Simulation summary

According to PBEsol, the band of the O-H stretch of OH bonded to Ga and Hf (one mode per cell) at the reacting site after the step Hf-O-H* + GaMe3 → Hf-O-GaMe2* + CH4 (earlier: HfCl4 binds at O-H and loses Cl as HCl, then H2O replaces the grafted group's Cl with OH, releasing HCl (three times)) on low-cristobalite SiO₂(101) (single-silanol coverage: 4.9 nm⁻²) (lateral cell size 1.6 nm²) (remark: such values missed their lab check in r2SCAN+rVV10; the product may have lower forms) has a harmonic wavenumber of 3761 cm-1.